DFT results

the transition state for diffusion of F into the Co/Si-terminated CoSi2(110) surface, 1.2 F atoms/nm², between its most stable site up to 2.15 Å deep and that 2.15 to 4.3 Å deep | rev-vdW-DF2 | F local-mode frequency, lower of two normal to the migration path, host frozen 253 1/cm | higher of the two F vibrational frequencies perpendicular to the path (host atoms fixed) 505 1/cm